Calculated properties

hydrogenated amorphous silicon carbonitride (a-SiCN:H, 21 at.% H, Si46N32C26H28 cell), reaction Si-H + HCl → Si-Cl + H2 of one molecule with one Si-H bond, one representative site, reacting bond 1.5 Å, attacked Si coordinated by H (1.50 Å) and 3 C (1.82, 1.84, 1.88 Å), leaving H by 1 Si
functional: rev-vdW-DF2 on r2SCAN+rVV10 geometries
remark: barely checked against measurements; the glass is a bond-switching model; other bonds change too; this glass's gap and easiest reactions may be those of defects; probably about 0.2 eV too low, to judge by coupled cluster on molecules
barrier height ΔE‡ relative to the infinitely separated molecule and glass: 1.14 eV
activation energy E_a from the lowest-energy pre-reaction state at the bond: 0.48 eV

HfZrO4 (Pc), W replacing Hf next to interstitial O (W_Hf–O_i), polar orthorhombic phase, Hf and Zr in alternate (001) planes, charge +1, spin 1/2, about C1 symmetry, nucleus: O with 1 W at 1.95 Å, 1 O at 1.97 Å and 2 Zr at 2.31 to 2.53 Å, part of the defect and with the most spin
functional: HSE06
remark: this charge is never the stable one
isotropic ¹⁷O HFCC: -51.0 MHz
¹⁷O dipolar hyperfine coupling T (A∥ = a_iso + 2T): -98.4 MHz
electric quadrupole interaction constant eQV_zz/h of O-17: -7.04 MHz
electric field gradient asymmetry parameter: 0.74
spin density integrated over the atom's Voronoi cell: 0.600 electrons
s-orbital spin population in the atom's PAW sphere: 0.010 electrons

ScAl (Pm-3m), interstitial S atom (S_i), p(S2) = 1 bar, compound formation neglected
functional: RPBE on rescaled r2SCAN geometries
remark: not checked against measurements; beyond the dilute limit, so only a formal value
log10 of the sulfur solubility (atoms per host atom) at 100 °C: 3.8
log10 of the sulfur solubility (atoms per host atom) at 400 °C: -0.1
log10 of the sulfur solubility (atoms per host atom) at 800 °C: -1.9

cyclo-CH2CH2CH2CH2CH2CH2/Ti5Si3(0001) (Si/Ti termination)
functional: r2SCAN+rVV10//rev-vdW-DF2
remark: the same calculation in rev-vdW-DF2 missed its lab check on binding energies; run without spin, with rev-vdW-DF2's change with spin added; the program warned about an electronic state
harmonic free energy of adsorption at 10 Pa and 200 °C: 0.39 eV
harmonic free energy of adsorption at 10 Pa and 300 °C: 0.62 eV
harmonic free energy of adsorption at 10 Pa and 400 °C: 0.84 eV

AlN, Ga replacing Al next to Hf replacing Al (Ga_Al–Hf_Al), lowest-energy configuration for each charge state
functional: DD-r2SCAN
remark: not checked against measurements
relaxation volume (charge state +1, electron reservoir at the VBM): 9.7 Å3
V_rel (q = +1, E_F = CBM): 16.8 Å3
sensitivity of the defect formation energy to biaxial tensile strain in the (001) plane, charge state +1, electron chemical potential at the VBM: -147 meV/%
first derivative of the defect formation energy with respect to tensile strain, [100] uniaxial stress, q = +1, Fermi level pinned at the top of the valence band: -53 meV/%

the reaction CHCHCH* → C2H2* + CH* on Pt(111)
functional: harmonic transition-state theory on RPBE//rev-vdW-DF2
log10 of the forward rate coefficient in s⁻¹ at 200 °C: 2.0
log10 of the forward rate coefficient in s⁻¹ at 300 °C: 4.0
log10 of the forward rate coefficient in s⁻¹ at 400 °C: 5.4
log10 of the reverse reaction rate per site in s⁻¹ at unit coverages and 300 °C: -0.5

the gas-phase ligand exchange MoCp2Cl2 + Si2H6 → MoHCp2Cl + SiH3SiH2Cl
functional: ωB97M-V//ωB97X-D3(BJ)
remark: not checked against measurements
activation enthalpy at 298 K relative to the separated reactants on the singlet surface: 123.8 kJ mol⁻¹

Mn on the Ru site at the coincidence interface between RuAl(110) and Ta-terminated TaN(0001) in the WC structure, substituting on the most open Ru site, one solute atom per 1.51 nm², matched at 6:10 surface cells, rotated by 24.7°, TaN strained by 1.6% and -0.5%
functional: r2SCAN
remark: not checked against measurements; an idealized interface, with no sites tried inside the TaN
energy of the segregated solute minus that of the solute on a substitutional site in bulk RuAl: 0.72 eV

RuO2 (P42/mnm), C trapped at a vacancy of Ru, C next to 3 O
functional: r2SCAN
remark: run without spin, though r2SCAN would give the crystal moments
shortest carbon-oxygen distance: 1.30 angstrom
off-center displacement of C from the vacancy at the nearest ideal Ru site: 1.05 angstrom

β-Si3N4(10-10) covered with NH2 (4.5 nm⁻²) and NH (4.5 nm⁻²), band of the symmetric N-H stretch of weakly hydrogen-bonded NH2 bonded to Si (one mode per cell) at the reacting site after the step N-H* + HfCl4 → N-HfCl3* + HCl, 1.3 nm² per periodic cell
functional: rev-vdW-DF2
remark: not checked against measurements; the product may have lower forms
infrared band strength per cell for out-of-plane polarisation: 2.1 km/mol

vacuum-separated HfO2 (110) slab containing 8 cation planes and constructed from the tetragonal structure (space group P42/nmc), hkl for a 3.6 × 3.6 × 5.2 Å cell, adsorbate-free, in-plane cell optimized, areas quoted as cleaved
functional: r2SCAN+rVV10
remark: the same calculation in HSE06 missed its lab check; the k-mesh can miss a band edge
bulk-referenced IP of the surface with the higher vacuum energy: 8.41 eV
bulk-based ionization potential (IP) of the surface with lower E_vac: 8.32 eV

protonolysis reaction Ga(CH3)2(OH)(g) + H2O(g) → Ga(CH3)(OH)2(g) + CH4(g)
functional: transition-state theory with Eckart tunneling on ωB97M-V//ωB97X-D3(BJ)
remark: this method missed its lab check on rates
log10 of the reaction efficiency k/k_coll at 100 °C in the high-pressure limit: -12.1
log10 of the reaction efficiency k/k_coll at 200 °C in the high-pressure limit: -10.6
log10 of the reaction efficiency k/k_coll at 300 °C in the high-pressure limit: -9.5
log10 of the reaction efficiency k/k_coll at 400 °C in the high-pressure limit: -8.7

Mg-doped Σ11 (332)[1-10] symmetric tilt grain boundary in fcc Cu, one impurity atom per 1.20 nm²
functional: RPBE
remark: the same calculation in r2SCAN missed its lab check
min E_seg vs. substitutional solute in bulk Cu (E_seg < 0: segregation favored): -0.41 eV

amorphous mixed oxide of indium, gallium and zinc in the atomic proportions 5:1:6, Zn atom (bonded to 5 O; to 4 O without the defect; 3.49 Å from the defect) at an O vacancy holding one H (charge -1; as H on metal; the missing O was bonded to 1 In, 1 Ga and 2 Zn; nearest metals Ga at 1.5 Å, Zn at 1.9 Å, In at 2.0 Å, Zn at 2.7 Å and Zn at 2.8 Å)
functional: r2SCAN
remark: such values missed their lab check; a learned potential made the glass; it may ionize in a larger cell; metals trap two of the electrons, and in HSE06 such forms are almost never as stable as charge +1
⁶⁷Zn quadrupole coupling C_Q (eQV_zz/h): 15.6 MHz
quadrupolar asymmetry parameter η_Q: 0.67

the aqueous cleavage of the W-O bond of WO2(OH)-OWO2OH (a cluster model of WO3) by H3PO4, 1 further explicit water, etchant at 1 mol/L, a path on which the metal first binds the new group
functional: ωB97M-V/SMD//B3LYP-D4
remark: this method missed its lab check; the metal has fewer neighbors than in many solids, so may react far more easily than its film; the metal may hold too few waters; ωB97M-V's barriers on metals are below measured ones; forms with a further bridge, which can be much lower, were left out
effective activation Gibbs energy at 25 °C (maximum rise above the lowest preceding minimum, reactants included): 34.5 kJ mol⁻¹
log10 of the per-bond transition state theory rate in s⁻¹ at 25 °C in 1 M etchant: 6.7

C_O defect near the interface between amorphous HfO2 and the amorphous InGaZn4O7 beneath it, at a depth of 6.2 Å in amorphous InGaZn4O7 from interface 1
functional: r2SCAN
remark: one site in one model; shallow levels aren't counted; includes a wider rearrangement of the stack
only stable charge state within the gap of amorphous InGaZn4O7: 6 e

amorphous mixed oxide of indium, gallium and zinc in the atomic proportions 2:3:1, O atom (bonded to 4 Ga; 2.27 Å from the defect) at an O vacancy (charge +2; the missing O was bonded to 1 In and 2 Ga; nearest metals Ga at 2.3 Å, Ga at 2.4 Å, In at 2.6 Å, Zn at 2.8 Å and Ga at 3.1 Å)
functional: r2SCAN
remark: such values missed their lab check; a learned potential made the glass; includes a lasting rearrangement of the glass
nuclear quadrupole coupling constant C_Q of ¹⁷O: 3.91 MHz
quadrupolar asymmetry parameter η_Q: 0.56

bixbyite-type Y2O3(111) prefluorinated with 3.1 F/nm² in bridge sites, after uptake of 3.1 HF/nm², removal of one surface atom as H2O(g), 1.94 nm² slab cell
functional: r2SCAN+rVV10
remark: not checked against measurements; a rebuilt layer, which a real surface needn't reach; an upper bound
energy cost of removal at the easiest site found, with any ligands abstracted from the surface: 1.84 eV

α-cristobalite SiO2(101) with 4.9 single silanols per nm², band of the bend of OH bonded to Hf and Si (mixed with the Si-O stretch of OH bonded to Si; bend of OH bonded to Si; the higher in wavenumber of 2 such; 2 modes per cell) at the reacting site before the step Hf-O-H* + SiH(NMe2)3 → Hf-O-SiH(NMe2)2* + HNMe2 (earlier: HfCl4 binds at O-H and loses Cl as HCl, then H2O replaces the grafted group's Cl with OH, releasing HCl (three times)), 1.6 nm² cell
functional: PBEsol
remark: not checked against measurements; rough, from few k-points
in-plane IR intensity per cell (x + y): 430 km/mol

hydroxylated cubic bixbyite In2O3(111) (3.4 bridging OH/nm²), F atom (in F5W; bonded to W; F-W 1.84 Å; one of 2 alike) of the adsorbed product of the step O-H* + WF6 → O-WF5* + HF, surface coverage 0.56 nm⁻²
functional: r2SCAN+rVV10
remark: the product may have lower forms
z − z(top heavy atom of the adsorbate-free surface): 3.0 angstrom

gaseous GaCl2(OCH2CF3), name: dichloro(2,2,2-trifluoroethoxo)gallium
functional: G0W0@ωB97X-D3(BJ)//ωB97X-D3(BJ)
ionisation energy of occupied level 1, counted from the highest, degenerate levels grouped: 11.6 eV

silicon-rich a-SiN:H ([H] = 13 at.%, cell composition Si52N56H16), reaction Si-H + HCl → Si-Cl + H2 of one molecule with one Si-H bond, arithmetic mean across 3 typical bonds
functional: r2SCAN+rVV10
remark: this method missed its lab check on reaction energies; the glass is a bond-switching model; many such bonds gave no path
net reaction energy (zero at infinitely separated molecule and glass, byproduct evolved as free gas, exothermic negative): -0.48 eV

amorphous In-Zn-O with In:Zn = 1:5, In atom (neighbours O at 1.98, 2.05, 2.13 and 2.14 Å; nearest metal Zn at 3.18 Å), defect-free, melt-quenched sample 5
functional: LAK ΔSCF on r2SCAN geometries
remark: not checked against measurements; a learned potential made the glass
In 3d XPS binding energy shift vs. the mean over In atoms in the defect-free film: 0.21 eV

GaEt3 adsorbed on fluorinated rutile TiO2(110), with 5.2 terminal F and 5.2 bridging F per nm², coverage 0.87 per nm², reacted: split into GaC4H10 (on F) and C2H5 (on F), 1 Ga-C bond opened
functional: r2SCAN+rVV10
remark: not checked against measurements; a self-trapped state could be lower; the gap nearly closes, so it's sensitive to the cell and method; depends on the slab's thickness; the surface is metastable, as it has a lower form
reactive adsorption energy from the gas (negative if exothermic): -2.05 eV

beta-Ga2O3, Zn replacing Ga next to an interstitial Li atom (Zn_Ga–Li_i), charge +1, spin 1/2, on the Ga site with 4 O at a mean 1.84 Å, about C1 symmetry, nucleus: O with 3 Ga at 1.88 to 2.03 Å, 2.31 Å from the atom with the most spin
functional: HSE06
isotropic ¹⁷O HFCC: -67.5 MHz
¹⁷O dipolar hyperfine coupling T (A∥ = a_iso + 2T): -54.4 MHz
electric quadrupole interaction constant eQV_zz/h of O-17: -1.12 MHz
electric field gradient asymmetry parameter: 0.40
spin density integrated over the atom's Voronoi cell: 0.324 electrons
s-orbital spin population in the atom's PAW sphere: 0.010 electrons

wurtzite GaN (P63mc), Cd on Ga's site next to P on N's site, charge 0, spin 1/2, about Cs symmetry
functional: HSE06
integrated spin density summed over all Cd sites: 0.09 electrons
integrated spin density summed over all Ga sites: 0.02 electrons
integrated spin density summed over all N sites: 0.39 electrons
integrated spin density summed over all P sites: 0.50 electrons

the reaction Al(iPr-amd)(CH3)* → Al(iPr-amd)* + CH3* on Co(0001), iPr-amd: N,N'-diisopropylacetamidinate
functional: optB88-vdW//rev-vdW-DF2
remark: the same calculation in rev-vdW-DF2 missed its lab check
energy barrier for the surface reaction from the adsorbed initial state: 1.65 eV

gas-phase oxidative addition Ir(EtCp)(CO) + NH3 → IrH(EtCp)(NH2)(CO)
functional: PW6B95-D3(BJ) on a saddle from the learned potential OrbMol-v2
remark: not checked against measurements; DFT didn't confirm this saddle; strong spin-orbit coupling is left out
triplet transition-state electronic energy versus separated reactants: 151.5 kJ mol⁻¹

theta-Al2O3 (C2/m), Mg on Al's site next to N on O's site, in its lowest form at each charge
functional: HSE06
remark: not checked against measurements
relaxation volume of the defect with charge 0: 8.3 Å3
slope of the defect formation energy versus biaxial strain in the (001) plane (tensile positive) for charge state 0: -339 meV/%
slope of defect formation energy vs. axial tensile strain, uniaxial stress in the [100] direction, q = 0: -157 meV/%

amorphous In-Zn-O with In:Zn = 1:3, O atom (bonded to 2 In and 3 Zn; to 1 In and 3 Zn without the defect; 3.10 Å from the defect) at interstitial H (charge -1; as a hydroxyl; nearest metals Zn at 2.2 Å, Zn at 2.4 Å, Zn at 2.5 Å, Zn at 2.5 Å and Zn at 2.6 Å)
functional: LAK on r2SCAN geometries
remark: such values missed their lab check; a learned potential made the glass; it may ionize in a larger cell; metals trap two of the electrons, and in HSE06 such forms are almost never as stable as charge +1
nuclear quadrupole coupling constant C_Q of ¹⁷O: -2.39 MHz

decomposition of surface-bound CF3CHO to surface-bound CF3CO and hydrogen adatom on Ir(100)
functional: RPBE//rev-vdW-DF2
remark: no saddle was found on the path
peak energy of the proposed reaction pathway with respect to the adsorbed reactant: 0.01 eV
energy of the highest point on the proposed path relative to the gas-phase reactant: -0.30 eV

InP, Cd replacing In next to O replacing P (Cd_In–O_P), charge 0, atom: P with 3 In at 2.53 to 2.56 Å and 1 Cd at 2.54 Å, 2.5 Å from the defect
functional: r2SCAN ΔSCF
remark: such values missed their lab check, which had only other elements; HSE06 may give another structure; one k-point can split like atoms by about 0.3 eV
P 2p core-level shift (CLS) referenced to the ideal bulk crystal: -0.22 eV
initial-state contribution to the P 2p core-level shift relative to the perfect crystal: -0.22 eV
final-state contribution to the P 2p core-level shift relative to the perfect crystal: 0.00 eV